Computed values

crystal & system & theory & shortest Sb–Se separation, defect charge +5 [Å] & off-center displacement of Sb (charge state +5) [Å] & shortest Sb–Bi separation, defect charge -1 [Å] & off-center displacement of Sb (charge state -1) [Å] \\
\hline
rhombohedral Bi$_{2}$Se$_{3}$ & antimony-for-selenium substitution, on the 6c site with 3 Bi neighbours at a mean 2.85 Å & HSE06 & 2.56 & 1.53 & 2.97 & 0.41 \\